crystal  space group  theory  remark  result
Ba2Cd2Sb3  C2/m  r2SCAN+rVV10  -  splitting of the top two valence bands 0.30 eV
Rb2UF6 (rubidium hexafluorouranate(IV))  Immm  r2SCAN+U  -  magnetisation μ_0M 0.14 T
Mn2CrSi  Fm-3m  r²SCAN  -  spectral reflectance R(λ) at 450 nm 46 %; spectral reflectance R(λ) at 550 nm 45 %; spectral reflectance R(λ) at 633 nm 52 %; spectral reflectance R(λ) at 650 nm 52 %
TiPd8Sn2  C2/m  r²SCAN  -  per-atom electron population of the occupied Sn(5p) states 2.6; centroid of the occupied Sn 5p PDOS (E_F = 0) -3.91 eV
MgNi4Si6  I-42m  r²SCAN  -  absorption cross section per unit volume of a small sphere in water from 400 to 700 nm 13 μm²/μm³; absorption cross section per unit volume of a small sphere in water from 700 to 1350 nm 6.5 μm²/μm³
La10In3As3  P-62m  r²SCAN  -  incompressibility 50 GPa
Zr2Ni2Ag  P4/mbm  r²SCAN  -  shortest Ni–Ni distance 2.51 Å; shortest Zr–Ni bond length 2.62 Å; shortest Ni–Ag bond length 2.80 Å
C18H12CuKN2O2  P-1  r2SCAN+rVV10  -  effective mass of holes in a direction inclined at 15° to [11−1] 17 m₀
V2MnIr2CuAl2  P-4m2  r²SCAN  -  average atomic basin volume of vanadium from Bader analysis 9.6 Å³; average atomic basin volume of manganese from Bader analysis 12.3 Å³; average atomic basin volume of iridium from Bader analysis 25.5 Å³; average atomic basin volume of copper from Bader analysis 13.2 Å³; average atomic basin volume of aluminum from Bader analysis 5.7 Å³
Rb2Ca2NpO6  C2/m  r²SCAN  -  net spin moment 0.1 Bohr magnetons per atom
CeNiSn  Pnma  r²SCAN  -  absorption cross section per unit volume of a small sphere in water from 400 to 700 nm 14 μm²/μm³; absorption cross section per unit volume of a small sphere in water from 700 to 1350 nm 5.3 μm²/μm³
La2Pt2Ag  P4/mbm  r²SCAN  -  real dielectric function ε_1(633 nm) -1.3; imaginary relative permittivity (2nk) at 633 nm 11
Ca2Rh3Si  P63/mmc  r²SCAN  -  absorption cross section per unit volume of a small sphere in water from 400 to 700 nm 18 μm²/μm³; absorption cross section per unit volume of a small sphere in water from 700 to 1350 nm 4.9 μm²/μm³
Sc2Zr  C2/m  r²SCAN  -  magnetisation μ_0M 0.096 T; spin polarisation P(E_F) 29 %
LaPt4Ga  Cmmm  r²SCAN  -  electronic DOS at the Fermi energy 0.27 per eV per atom
Y2GaBi  Cmcm  r2SCAN+rVV10  -  average Bader charge of Y 1.63 e; average Bader charge of Ga -1.52 e; average Bader charge of Bi -1.74 e
Tl2Au2UTe4  C2/m  HSE06  -  calculated band gap 0.8 eV
Mg3PdZn2  Cmmm  r²SCAN  -  ρλ product along the least favorable axis 11.9 ×10⁻¹⁶ Ω m²
BaYb2NiO5  Immm  r2SCAN+U  -  per-atom electron population of the occupied Ba(5p) states 5.8; DOS-weighted average of E − E_VBM over occupied Ba 5p states -11.83 eV; per-atom electron population of the occupied Yb(5d) states 1.2; DOS-weighted average of E − E_VBM over occupied Yb 5d states -3.32 eV; per-atom electron population of the occupied Yb(4f) states 13.1; DOS-weighted average of E − E_VBM over occupied Yb 4f states -1.81 eV
Ba2P2S6 (barium hexathiohypodiphosphate)  P21/c  r2SCAN+rVV10  -  electron mass 25° off the ab-plane normal 0.85 m₀; electron effective mass m_e* along the b direction 1.7 m₀; conduction-band effective mass at 25° from the a axis 2.4 m₀
SrMnInBr5  C2/c  r2SCAN+U+rVV10  -  average atomic basin volume of strontium from Bader analysis 19.5 Å³; average atomic basin volume of manganese from Bader analysis 15.2 Å³; average atomic basin volume of indium from Bader analysis 34.1 Å³; average atomic basin volume of bromine from Bader analysis 43.0 Å³
LaY2ScAs4  P2/m  r2SCAN+rVV10  -  average atomic basin volume of lanthanum from Bader analysis 21.2 Å³; average atomic basin volume of yttrium from Bader analysis 15.7 Å³; average atomic basin volume of scandium from Bader analysis 12.2 Å³; average atomic basin volume of arsenic from Bader analysis 33.3 Å³
RbTl2AuO2  Pnnm  r2SCAN + spin-orbit coupling  -  spin splitting of the valence band 0.00 meV; valence-band spin-splitting coefficient α 0.00 eV Å; conduction band spin-splitting energy 0.00 meV; conduction-band spin-splitting coefficient α 0.00 eV Å
SrCa3Au  Cm  r²SCAN  metallic, and in good metals electrons carry most of the heat  B/G ratio 2.37; compressional wave velocity 3.02 km s⁻¹; transverse sound velocity 1.57 km s⁻¹; mean acoustic wave velocity 1.76 km s⁻¹; Θ_D 157 K; glass limit of κ_lat 0.31 W m⁻¹ K⁻¹